Simulation summary

Task: estimate the HSE12s result for YBa2O3F (P4/nmm, no. 129).
Answer: calculated direct gap E_g,dir 5.199 eV

Q: What does HISS give for a (010)-oriented surface of Pt2FeZr5 (Pbam, no. 55) (10.3 Å thin film)?
A: The electronic density of states near the Fermi level (within about 0.2 eV) is 0.560 states/eV per atom.

Task: estimate the HSE06 result for a (110)-oriented surface of Ru3Ca2O8 (C2/m, no. 12) (9.9 Å thin film) (remark: doubtful).
Answer: electron affinity (EA) 3.89 eV

Task: estimate the r²SCAN result for Rh2YB2C (Fmmm, no. 69).
Answer: V/N 12.2 A^3/atom

Task: estimate the PBEsol result for B4PAsSb2 (R3m, no. 160) (remark: doubtful).
Answer: m_e* 0.31 m₀

Q: What does vdW-DF3-opt1 give for MgGa5O8 (F-43m)?
A: The electronic density of states near the Fermi level (within about 0.4 eV) is 0.085 states/eV per atom.

Task: estimate the TPSS result for a neutral vacancy on the Cd sublattice in cubic cadmium peroxide (Cd-rich case, periodic cell with 24 atoms) (remark: doubtful: it includes the strain energy of another functional's geometry).
Answer: defect formation energy 3.21 eV

Q: What does PET-OMat-S (machine-learned potential) give for Si incorporated on the In sublattice in InCd2LiTe4 (I-42m, no. 121) (on 1 of 4 sublattice sites)?
A: The energy of substitution is 1.45 eV.

Q: What does r²SCAN give for the (001) surface of Ni2AuCu8 (C2/m) (11.0 Å film)?
A: The specific surface energy is 2.23 J m-2.

Task: estimate the r²SCAN result for Ni10V2AsP (I4/mmm, no. 139).
Answer: V/N 11.7 A^3/atom

Task: estimate the PBEsol result for Hf5C3Sn2 (C2/m, no. 12).
Answer: electronic density of states near the Fermi level (within about 0.4 eV) 0.270 states/eV per atom

Task: estimate the BEEF-vdW result for Mo2VSe5Te (Cm).
Answer: calculated E_g 0.00 eV

Task: estimate the MS-B86bl result for a (110)-oriented surface of SnCu8 (I4/mmm, no. 139) (11.0 Å thin film).
Answer: calculated E_g 0.00 eV

Task: estimate the PBEsol result for a (101)-oriented surface of Ruddlesden-Popper Fe2Sr3O6 (I4/mmm, no. 139) (7.5 Å thin film) (remark: not the ground state).
Answer: electronic density of states near the Fermi level (within about 0.2 eV) 0.327 states/eV per atom, spin polarization near E_F -66.62 % and maximum atom-resolved spin moment 3.464 μ_B

Task: estimate the HSE06 result for a (0001)-oriented surface of InCa3N3 (P63/m, no. 176) (10.0 Å thin film).
Answer: ionization potential (IP) 4.49 eV

Task: estimate the HSE06 result for Cu substituting for Pd (5-fold site) in LaPd2SbP (Cmme) (1 in 12).
Answer: electronic density of states near the Fermi level (within about 0.4 eV) 0.296 states/eV per atom